Crystal	Symmetry	System	Method	Remark	ΔEf [eV]
Ta3W2Mo	#6	neutral W monovacancy (V_W) (8-fold site), 36-atom host supercell, chemical potentials taken from the elemental phases	MS0	doubtful: it includes the strain energy of another functional's geometry	4.36